Simulation summary

Q: What does r²SCAN+rVV10 give for a nanosheet of orthorhombic stannous sulfide in Cmc21 (5 monolayers)?
A: The EA is 3.49 eV.
In experiments on SnS (Pnma), the electron affinity is 3.65 eV (single crystal, 300 K, XPS and IPES).